DFT results

Task: estimate the transition-state theory on r²SCAN+rVV10 result for Mo(C6H6)2 adsorbed on a full inhibitor layer of acetylacetone (enol) (bound by Hacac → C5H7O2* + ½ H2; 2.7 per nm²), less one molecule per cell, on bare tungsten(110) (1.48 nm² supercell, gas pressure 10 Pa) (remark: not checked against measurements; a structure isn't fully relaxed; with estimated vibrations).
Answer: base-10 logarithm of the equilibrium fractional coverage of the intact adsorbate at 250 °C, without reactions 0.0

Q: What does transition-state theory on r²SCAN+rVV10 give for HfCl4 adsorbed on a full inhibitor layer of methanesulfonic acid (bound by MeSO3H → CH3SO3* + ½ H2; 5.4 per nm²), less one molecule per cell, on bare copper(111) (1.48 nm² supercell, gas pressure 10 Pa) (remark: not checked against measurements; the inhibitors move aside, over an unknown barrier; the reference layer relaxed to a lower form; with estimated vibrations)?
A: The base-10 logarithm of the equilibrium fractional coverage of the intact adsorbate at 250 °C, without reactions is 0.0.

Task: estimate the transition-state theory on optB88-vdW//r²SCAN+rVV10 result for trimethylindium adsorbed on a full inhibitor layer of butanethiol (bound by BuSH → C4H9S* + ½ H2; 5.9 per nm²), less one molecule per cell, on bare Mo(110) (1.54 nm² cell, gas at 10 Pa) (remark: not checked against measurements; with estimated vibrations).
Answer: base-10 logarithm of the equilibrium fractional coverage of the intact adsorbate at 250 °C, without reactions -7.5

Task: estimate the transition-state theory on HSE06-D3(BJ)//r²SCAN+rVV10 result for hexafluoroacetylacetone (enol) adsorbed on NH2/NH-terminated amorphous Si3N4 (4.3 NH2/nm², 4.3 NH/nm²) (1.16 nm² supercell, gas pressure 10 Pa) (remark: not checked against measurements; one patch of a glass that a learned potential made; the slab has a lower form).
Answer: base-10 logarithm of the equilibrium fractional coverage of the intact adsorbate at 250 °C, without reactions -7.7